Na adatom on a free-standing 1H-MoSe2 monolayer with two neighbouring V_Se2 column vacancies, top and bottom Se missing in each by rev-vdW-DF2 on r2SCAN+rVV10 geometries (remark: the same calculation in r2SCAN+rVV10 missed its lab check) -> depth of the deepest binding site below the free-atom energy (positive if bound) 2.48 eV, saddle-point energy for permeation relative to the free atom -0.24 eV, most favorable site energy, adatom on the perfect sheet as reference -1.61 eV, energy change from an adatom on the pristine sheet to the transition state for crossing the sheet 0.63 eV
Cu (copper) (Fm-3m, #225), substitutional-interstitial W-O pair (W on the Cu site), 108-site supercell, 1.90 Å apart, sharing 4 host neighbours, O beside 5 Cu by DFT-r2SCAN (remark: not checked against measurements) -> binding energy Eb (positive values indicate an attractive interaction) 0.659 eV
lone sodium adatom on suspended monolayer graphene with a subnanometre one-ring pore (six C atoms removed) whose 6 edge atoms are each capped by one hydrogen atom by RPBE on r2SCAN+rVV10 geometries (remark: the same calculation in r2SCAN+rVV10 missed its lab check) -> depth of the deepest binding site below the free-atom energy (positive if bound) 0.38 eV, saddle-point energy for permeation relative to the free atom 0.53 eV, most favorable site energy, adatom on the perfect sheet as reference 0.06 eV, energy change from an adatom on the pristine sheet to the transition state for crossing the sheet 0.97 eV
one Sb atom on free-standing monolayer 1H-MoSe2 with O in place of one Se of the upper face by r2SCAN+rVV10 (remark: this method missed its lab check) -> depth of the deepest binding site below the free-atom energy (positive if bound) 0.44 eV, saddle-point energy for permeation relative to the free atom 4.11 eV, relative energy of the deepest site (zero: Sb atom in its bulk) 2.35 eV, E_f of the penetration transition state (μ_Sb = bulk Sb) 6.90 eV, most favorable site energy, adatom on the perfect sheet as reference -0.16 eV, energy change from an adatom on the pristine sheet to the transition state for crossing the sheet 4.39 eV
single Cu atom on free-standing graphene with a six-atom vacancy (one ring removed) whose 6 edge atoms are substituted by O by HSE06+rVV10 on r2SCAN+rVV10 geometries (remark: the same calculation in r2SCAN+rVV10 missed its lab check) -> depth of the deepest binding site below the free-atom energy (positive if bound) 0.25 eV, saddle-point energy for permeation relative to the free atom 0.00 eV, most favorable site energy, adatom on the perfect sheet as reference 0.00 eV, energy change from an adatom on the pristine sheet to the transition state for crossing the sheet 0.25 eV
Ir (iridium) (Fm-3m, #225), Al on one Ir site paired with O displaced from the center of a second, vacant Ir site, 108-site supercell, 4.57 Å apart, on lattice sites 3.85 Å apart, sharing no host neighbours, O beside 3 Ir by PBEsol on rescaled r2SCAN geometries (remark: the same calculation in r2SCAN missed its lab check on indium's pairs in Cu and Ag; may include binding to the vacancy beside O) -> binding energy Eb (positive values indicate an attractive interaction) -0.153 eV
one Ru atom on free-standing monolayer 1H-MoS2 with Re in place of one Mo by RPBE on r2SCAN+rVV10 geometries (remark: the same calculation in r2SCAN+rVV10 missed its lab check) -> depth of the deepest binding site below the free-atom energy (positive if bound) 3.15 eV, saddle-point energy for permeation relative to the free atom 0.27 eV, most favorable site energy, adatom on the perfect sheet as reference -0.89 eV, energy change from an adatom on the pristine sheet to the transition state for crossing the sheet 2.53 eV
one Sc atom on free-standing monolayer h-BN with a single N vacancy by HSE06+rVV10 on r2SCAN+rVV10 geometries (remark: the same calculation in r2SCAN+rVV10 missed its lab check; a lower state that displaces an atom of the sheet isn't counted) -> depth of the deepest binding site below the free-atom energy (positive if bound) 2.19 eV, most favorable site energy, adatom on the perfect sheet as reference -1.90 eV
Zr adatom on freestanding O-doped divacancy graphene with 4 O atoms substituted at the vacancy edge by rev-vdW-DF2 on r2SCAN+rVV10 geometries (remark: the same calculation in r2SCAN+rVV10 missed its lab check; a lower state that displaces an atom of the sheet isn't counted) -> depth of the deepest binding site below the free-atom energy (positive if bound) 5.69 eV, most favorable site energy, adatom on the perfect sheet as reference -3.54 eV
one Ta atom on substrate-free monolayer 1H-MoSe2 with one vacant Mo site by HSE06+rVV10 on r2SCAN+rVV10 geometries (remark: the same calculation in r2SCAN+rVV10 missed its lab check) -> depth of the deepest binding site below the free-atom energy (positive if bound) 15.27 eV, most favorable site energy, adatom on the perfect sheet as reference -12.88 eV
single V atom on Se-deficient freestanding monolayer 1H-WSe2, one Se atom removed from the top surface by HSE06+rVV10 on r2SCAN+rVV10 geometries (remark: the same calculation in r2SCAN+rVV10 missed its lab check) -> depth of the deepest binding site below the free-atom energy (positive if bound) 3.70 eV, saddle-point energy for permeation relative to the free atom -0.40 eV, most favorable site energy, adatom on the perfect sheet as reference -2.49 eV, energy change from an adatom on the pristine sheet to the transition state for crossing the sheet 0.81 eV
CuAl2 (copper dialuminide) (I4/mcm, #140), substitutional-interstitial Ti-H pair (Ti on the Al site), θ phase structure, 96-site supercell, 1.83 Å apart, sharing 3 host neighbours, H beside 3 Al by RPBE on rescaled r2SCAN geometries (remark: not checked against measurements; the interaction reaches far, so further shells and periodic images may matter) -> binding energy Eb (positive values indicate an attractive interaction) 0.124 eV
Mo adatom on freestanding pristine 1H-WSe2 monolayer, biaxially stretched by 2% by RPBE on r2SCAN+rVV10 geometries (remark: the same calculation in r2SCAN+rVV10 missed its lab check) -> depth of the deepest binding site below the free-atom energy (positive if bound) 1.40 eV
Al adatom on freestanding pristine 1H-WSe2 monolayer, biaxially stretched by 6% by r2SCAN+rVV10 (remark: this method missed its lab check) -> depth of the deepest binding site below the free-atom energy (positive if bound) 2.78 eV, saddle-point energy for permeation relative to the free atom -0.58 eV, relative energy of the deepest site (zero: Al atom in its bulk) 0.95 eV, E_f of the penetration transition state (μ_Al = bulk Al) 3.15 eV
single Ag atom on freestanding 1H-phase TaS2 monolayer with two S vacancies on opposite faces at nearest sites by RPBE on rev-vdW-DF2 geometries (remark: the same calculation in r2SCAN+rVV10 missed its lab check) -> depth of the deepest binding site below the free-atom energy (positive if bound) 2.15 eV, saddle-point energy for permeation relative to the free atom -0.03 eV, most favorable site energy, adatom on the perfect sheet as reference -0.80 eV, energy change from an adatom on the pristine sheet to the transition state for crossing the sheet 1.32 eV
single Zn atom on suspended 1H-MoS2 monolayer with three S-column vacancies surrounding a single ring by r2SCAN+rVV10 (remark: this method missed its lab check) -> depth of the deepest binding site below the free-atom energy (positive if bound) 2.21 eV, saddle-point energy for permeation relative to the free atom -0.53 eV, relative energy of the deepest site (zero: Zn atom in its bulk) -0.52 eV, E_f of the penetration transition state (μ_Zn = bulk Zn) 1.15 eV, most favorable site energy, adatom on the perfect sheet as reference -2.02 eV, energy change from an adatom on the pristine sheet to the transition state for crossing the sheet -0.34 eV
single In atom on S-deficient freestanding monolayer 1T-TiS2, with a closest pair of S atoms removed from the top and bottom surfaces by RPBE on r2SCAN+rVV10 geometries (remark: the same calculation in r2SCAN+rVV10 missed its lab check; includes a lasting relaxation of the sheet; the empty opening is metastable; a site away from the opening is lower) -> depth of the deepest binding site below the free-atom energy (positive if bound) 2.40 eV, most favorable site energy, adatom on the perfect sheet as reference -0.02 eV
one indium atom on a free-standing, defect-free graphene sheet by r2SCAN+rVV10 (remark: this method missed its lab check; may not be converged) -> depth of the deepest binding site below the free-atom energy (positive if bound) 0.94 eV, saddle-point energy for permeation relative to the free atom 10.96 eV, relative energy of the deepest site (zero: In atom in its bulk) 1.70 eV, E_f of the penetration transition state (μ_In = bulk In) 13.61 eV
lone Rh atom on a substrate-free pristine 1T-HfS2 single layer by r2SCAN+rVV10 (remark: this method missed its lab check) -> depth of the deepest binding site below the free-atom energy (positive if bound) 4.20 eV, saddle-point energy for permeation relative to the free atom -1.72 eV, relative energy of the deepest site (zero: Rh atom in its bulk) 1.59 eV, E_f of the penetration transition state (μ_Rh = bulk Rh) 4.06 eV
Al (aluminum) (Fm-3m, #225), pair of oxygen interstitials, 108-site supercell, 3.35 Å apart, sharing no host neighbours, each O beside 4 Al by PBEsol on rescaled r2SCAN geometries (remark: not checked against measurements; takes r2SCAN's k-mesh correction, which is too large for this functional; may not be converged with the k-mesh) -> binding energy Eb (positive values indicate an attractive interaction) 0.039 eV
one P atom on free-standing monolayer h-BN with a divacancy by r2SCAN+rVV10 (remark: barely checked against measurements) -> E(host) + E(free atom) − E(host + atom) at the lowest-energy site 7.43 eV, energy relative to an adatom on the pristine sheet (at its deepest site) -7.30 eV
one In atom on a freestanding ML h-BN membrane with a tetra-vacancy (B site and its three nearest-neighbour sites empty) by r2SCAN+rVV10 (remark: this method missed its lab check) -> depth of the deepest binding site below the free-atom energy (positive if bound) 1.19 eV, saddle-point energy for permeation relative to the free atom 1.50 eV, relative energy of the deepest site (zero: In atom in its bulk) 1.45 eV, E_f of the penetration transition state (μ_In = bulk In) 4.15 eV, most favorable site energy, adatom on the perfect sheet as reference -0.87 eV, energy change from an adatom on the pristine sheet to the transition state for crossing the sheet 1.82 eV
one Sc atom on free-standing monolayer 1H-MoSe2 with one Se vacancy in the upper face by rev-vdW-DF2 on r2SCAN+rVV10 geometries (remark: the same calculation in r2SCAN+rVV10 missed its lab check) -> depth of the deepest binding site below the free-atom energy (positive if bound) 5.05 eV, saddle-point energy for permeation relative to the free atom -1.29 eV, most favorable site energy, adatom on the perfect sheet as reference -3.16 eV, energy change from an adatom on the pristine sheet to the transition state for crossing the sheet 0.60 eV
Sn adatom on freestanding N-doped divacancy graphene with 4 N atoms substituted at the vacancy edge by RPBE on r2SCAN+rVV10 geometries (remark: the same calculation in r2SCAN+rVV10 missed its lab check) -> depth of the deepest binding site below the free-atom energy (positive if bound) 4.25 eV, saddle-point energy for permeation relative to the free atom -0.66 eV, most favorable site energy, adatom on the perfect sheet as reference -4.28 eV, energy change from an adatom on the pristine sheet to the transition state for crossing the sheet -0.69 eV